First-principles data

compound	space group	theory	remark	result
NbV<sub>2</sub>MoTe<sub>8</sub>	Pmm2, #25	r2SCAN+rVV10	-	intraband plasma frequency 1.00 eV; root-mean-square Fermi velocity 1.84 ×10⁵ m/s; product of resistivity and mean free path 102 ×10⁻¹⁶ Ω m²; smallest principal plasma frequency 0.79 eV; max. plasma freq. 1.29 eV; ρλ product along the best axis 61.5 ×10⁻¹⁶ Ω m²
ErYMgS4	Imma	r2SCAN shifted to the HSE06 gap	4f levels left out	energy at which direct absorption first reaches 1 per micrometre 3.55 eV; calculated energy difference ΔE (absorption onset minus band gap) 0.77 eV; energy at which direct absorption first reaches 10 per micrometre 3.91 eV; α<sub>dir</sub>(589 nm) 0.00 per μm; ideal PCE at 0.5 μm absorber thickness (direct transitions only) 1.3 %
Y<sub>2</sub>Al<sub>2</sub>Sn	P4/mbm, #127	DFT-r2SCAN	-	λ at the reflectance dip 430 nm; reflectance R(λ<sub>dip</sub>) 49 %
β-Zn3(PO4)2	P21/c	DFT-r2SCAN	-	3d-projected electron count per Zn site in the occupied bands 9.9; occupied Zn 3d band center relative to the valence band maximum -4.07 eV; 3p-projected electron count per P site in the occupied bands 1.0; occupied P 3p band center relative to the valence band maximum -5.24 eV; 2p-projected electron count per O site in the occupied bands 5.2; occupied O 2p band center relative to the valence band maximum -3.10 eV
CoSeI	Pmmn, #59	DFT-HSE06	-	calculated E<sub>g</sub>^dir 0.70 eV
YMgZn	Pnma, #62	DFT-r2SCAN	-	4d-projected electron count per Y site in the occupied bands 2.8; yttrium 4d band centre (filled states only, Fermi level at zero) -1.50 eV; 3d-projected electron count per Zn site in the occupied bands 9.9; zinc 3d band centre (filled states only, Fermi level at zero) -7.22 eV
Sc<sub>3</sub>AgGa<sub>2</sub>	P-3m1, #164	DFT-r2SCAN	-	ratio of absorption cross-section to particle volume for a small sphere suspended in water at wavelengths of 400 to 700 nm 16 μm²/μm³; ratio of absorption cross-section to particle volume for a small sphere suspended in water at wavelengths of 700 to 1350 nm 5.3 μm²/μm³
Pt2GaSi	Pmmn	DFT-r2SCAN	-	atomic volume 16.3 A^3/atom
K<sub>2</sub>Pb<sub>3</sub>F<sub>8</sub>	C2/m, #12	r2SCAN shifted to the HSE06 gap	-	refractive index along a* (λ = 589 nm) 1.59; RI at 589 nm (along b) 1.63; refractive index along the c axis at 589 nm 1.63
Rb<sub>3</sub>CaMn<sub>2</sub>Br<sub>9</sub>	P-3m1, #164	r2SCAN+U+rVV10 shifted to the HSE06 gap	-	RI (long-wavelength limit) 1.80; ε<sub>∞</sub> 3.25; index of refraction at 589 nm 1.84; long-wavelength birefringence 0.000; Δn(589 nm) 0.000; Abbe value 29
NaSnN	P63mc	r2SCAN+rVV10	-	average Bader charge of Na 0.82 e; average Bader charge of Sn 0.84 e; average Bader charge of N -1.66 e
PaTcSiH<sub>2</sub>	Cmcm, #63	DFT-r2SCAN	-	interband ε<sub>2</sub> at 0.5 eV 35; interband ε<sub>2</sub> at 0.75 eV 80; interband ε<sub>2</sub> at 1 eV 63; interband ε<sub>2</sub> at 1.25 eV 36; interband ε<sub>2</sub> at 1.5 eV 23; interband ε<sub>2</sub> at 2 eV 23